Crystal  System  Theory  Remark  Result
ruthenium thermal ALD on Ru(0001), metal precursor Ru(C5H5)2, co-reactant N<sub>2</sub>O  doses: 10 Pa for 2 s then 100 Pa for 10 s, with 5 s purges  a mean-field microkinetic model on optB88-vdW//rev-vdW-DF2 (worse than guessing on published processes)  this model missed its lab check; the model has no sink for the precursor's carbon, so any that stays limits growth; no growth of Ru, with solid C favoured; that may be false, as this functional puts deposition too far uphill  net per-cycle Ru growth at 100 °C 0.00 atoms/nm²; net per-cycle Ru growth at 200 °C 0.00 atoms/nm²
thermal ALD of RuSi on Ru/Si-terminated CsCl-type RuSi(110) from RuCp2, then Si3H8  doses: 10 Pa for 2 s then 100 Pa for 10 s, with 5 s purges  a mean-field microkinetic model on rev-vdW-DF2 (worse than guessing on published processes)  this model missed its lab check; growth from the precursor alone may be false; the model has no sink for the precursor's carbon, so any that stays limits growth; no growth of RuSi, with solid C favoured; that may be false, as this functional puts deposition too far uphill; not yet steady  net per-cycle Ru growth at 300 °C 0.00 atoms/nm²; net per-cycle Si growth at 300 °C 0.0063 atoms/nm²